Calculated properties

Task: estimate the HSE06 result for interstitial O next to interstitial O in β-Ga2O3 [C2/m] (charge -1, spin 1/2, about Ci symmetry, nucleus: Ga with 6 O at 1.93 to 2.13 Å, 2.6 Å from the atom with the most spin, mean of 2 alike) (remark: this charge is never the stable one; the isotropic part lacks core polarization).
Answer: isotropic hf interaction constant a of ⁶⁹Ga -4.48 MHz and ⁶⁹Ga anisotropic hyperfine parameter b (A∥ = a + 2b) 0.87 MHz

Q: What does r2SCAN on HSE06 geometries give for B on Ga's site next to interstitial N in wurtzite GaN [P63mc] (charge +2, spin 1/2, about Cs symmetry, nucleus: Ga with 4 N at 1.93 to 1.95 Å, 4.98 Å from the atom with the most spin) (remark: the isotropic part lacks core polarization; in a test radical the isotropic part was over 25% off the all-electron value)?
A: The isotropic hf interaction constant a of ⁶⁹Ga is 7.82 MHz and the ⁶⁹Ga anisotropic hyperfine parameter b (A∥ = a + 2b) is 0.68 MHz.

Task: estimate the DD-PBE0 on HSE06 geometries result for a vacancy of Ga next to a vacancy of O in InGaZnO4 [P2/m] (Ga and Zn ordered in rows, charge 0, spin 1/2, on the O site with 2 Ga and 2 Zn at a mean 1.99 Å, about C1 symmetry, nucleus: Ga with 5 O at 1.87 to 2.17 Å, 1.88 Å from the atom with the most spin) (remark: the isotropic part lacks core polarization).
Answer: isotropic hf interaction constant a of ⁶⁹Ga -95.2 MHz and ⁶⁹Ga anisotropic hyperfine parameter b (A∥ = a + 2b) -0.79 MHz